First-principles data

Ge monovacancy in the vicinity of the Si0.75Ge0.25(110)/SiO2 interface with Si0.75Ge0.25 epitaxially strained to Si, 4.8 Å deep in Si0.75Ge0.25 from interface 1, site coordinated by 1 Ge and 3 Si by r2SCAN (remark: one site in one model; one charge is only metastable; a nearby site is lower; a lower state of another sort isn't counted; the same calculation in HSE06 missed its lab check) -> transition level above valence band of Si0.75Ge0.25 (+1/0) -0.38 eV